Within DFT (LDA), MgZnSn4O10 in Amm2 (remark: doubtful) is found to have a harmonic mean of the directional hole effective masses of 1.557 m_e.

matlockite-type BaFI was studied in PBE+D3 (remark: doubtful), where its harmonic mean of the directional hole effective masses equals 0.888 m_e.

trigonal Hf$_{2}$S$_{3}$Se in P3m1 was studied in DFT-PBE, where its harmonic mean of the directional hole effective masses equals 0.300 m_e.

Within WC, beta-cristobalite SiO$_{2}$ in Fd$\bar{3}$m (at 1.5 GPa) (remark: doubtful) is found to have a harmonic mean of the directional hole effective masses of 1.543 m_e.

Within DFT-PBEsol, monoclinic Al$_{2}$ScInN$_{4}$ in P2/m (+2.4% uniaxial strain along [001]) (remark: doubtful) is found to have a harmonic mean of the directional hole effective masses of 0.747 m_e.

Within DFT-PBEsol, beta-Ge3N4 in P63/m (remark: doubtful) is found to have a harmonic mean of the directional hole effective masses of 5.657 m_e.

tetragonal GaPO$_{4}$ in I$\bar{4}$ (+1.2% uniaxial strain along [110]) was studied in DFT (LDA) (remark: doubtful), where its harmonic mean of the directional hole effective masses equals 3.759 m_e.

Within DFT-PBEsol, a sheet of InSe (+1.2% uniaxial strain in its plane, at right angles to a shortest lattice vector) (remark: doubtful) is found to have a harmonic mean of the directional hole effective masses of 3.191 m_e.

orthorhombic Mg$_{2}$Cd$_{3}$O$_{5}$ in Imm2 (on the lattice of Mg2Zn3O5) was studied in DFT (r2SCAN), where its harmonic mean of the directional hole effective masses equals 1.484 m_e.

RbAgSe in F-43m was studied in DFT-PBE, where its harmonic mean of the directional hole effective masses equals 0.276 m_e.

Within DFT (LDA), monoclinic B$_{6}$P$_{5}$N in Cm (+1.5% shear strain between [100] and [010]) is found to have a harmonic mean of the directional hole effective masses of 0.322 m_e.

Within DFT-PBE, monoclinic Sc$_{2}$InAl$_{2}$N$_{5}$ in C2/m is found to have a harmonic mean of the directional hole effective masses of 0.588 m_e.

Within PW91, a sheet of CuAlTe$_{2}$ (+1.5% uniaxial strain in its plane, at right angles to a shortest lattice vector) is found to have a harmonic mean of the directional hole effective masses of 0.396 m_e and a strain-induced change in total energy of 1.443 meV/atom.

Within WC, monoclinic Na$_{4}$SiCO$_{6}$ in C2 (remark: doubtful) is found to have a harmonic mean of the directional hole effective masses of 5.138 m_e.

rhombohedral Y$_{2}$O$_{3}$ in R$\bar{3}$c (+1.5% biaxial strain in the (0001) plane, other dimensions held) was studied in DFT-PBEsol (remark: doubtful), where its harmonic mean of the directional hole effective masses equals 2.361 m_e.

orthorhombic ZrGeO$_{4}$ in Cmmm was studied in DFT-PBE, where its harmonic mean of the directional hole effective masses equals 1.759 m_e, its modulus of rigidity (Hill average) equals 102.3 GPa, its E$_{VRH}$ equals 261.7 GPa, its ν$_{H}$ equals 0.280 and its longitudinal acoustic velocity (polycrystalline average) equals 7.800 km/s.